SbH$_{3}$ adsorbed on the clean Cu(111) surface, molecular adsorption, coverage 1.14 nm⁻² | RPBE (remark: at best metastable, as a reacted form is lower in r2SCAN+rVV10) | shortest bond from adsorbate Sb to surface Cu: 2.63 angstrom